First-principles data

According to LDA+U, MnO₄Se (Cmcm) (ferromagnetic (001) sheets with alternating magnetization) has a magnetization M of 0.00 Bohr magnetons per atom.